First-principles data

With TASK, we obtain for CrSi₂ (space group Fddd) (+1.12% shear strain between [010] and [100]) a median energy of optical excitations of 3.014 eV. Calculations on CClN (space group I4mm) (at 2 GPa) with r²SCAN+D3(BJ) yield a median energy of optical excitations of 8.998 eV. With HSE06+BSE, we obtain for CdMgSe₂ (space group Amm2) a median energy of optical excitations of 5.160 eV. With DFT-r2SCAN, we obtain for VTaSr₄N₂O₆ (space group Amm2) a median energy of optical excitations of 5.858 eV. Calculations on VNbCaO₆ (space group P1̄) (P-1 order with 33% unlike pairs) with DFT-r2SCAN yield a median energy of optical excitations of 6.886 eV and a total energy with respect to the Cm-ordered phase of -8.896 meV/atom. Calculations on TlNa₂Cl₅ (space group I4mm) with r²SCAN+D3(BJ) yield a median energy of optical excitations of 9.152 eV. Calculations on GeSnO₃ (space group Pm3̄m) with mBJ yield a median energy of optical excitations of 5.527 eV. With DFT-PBEsol, we obtain for Hg₂ZnS₃ (space group Cc) a median energy of optical excitations of 3.571 eV. With AM05, we obtain for GaAu₂AsSe₄ (space group I4̄) a median energy of optical excitations of 1.903 eV. With DFT-HSE06, we obtain for GdGaO3 (space group Pm-3m) (remark: doubtful: the result may have an error that comes from the set-up or the analysis) a median energy of optical excitations of 12.24 eV. Calculations on α-Mg₂C₃ with mTASK yield a median energy of optical excitations of 6.040 eV. Calculations on AgBaPTe₄ (space group I4̄) with DFT-PBEsol (remark: doubtful: it relaxed to a cell whose proportions differ from the given one's by over 8%) yield a median energy of optical excitations of 2.544 eV. With DFT-PBEsol, we obtain for AlAgS₂ (space group R3m) a median energy of optical excitations of 5.550 eV. Calculations on tetragonal Ti₃Bi₄O₁₂ (at 7.5 GPa) with DFT-r2SCAN yield a median energy of optical excitations of 6.264 eV. With rSCAN, we obtain for Mg2HgO3 (space group P2/m) (on the lattice of Mg2CdO3) a median energy of optical excitations of 6.506 eV. With mBEEF, we obtain for C₄Se₆ (space group P2₁/c) a median energy of optical excitations of 4.474 eV.